zirconium titanium copper arsenide ZrTiCuAs (P4/nmm)
functional: r²SCAN
magnetization M: 0.00 μ_B/atom

vanadium bromide VBr₃ (C2/m)
functional: r2SCAN+rVV10
average volume per atom: 27.4 Å^3/atom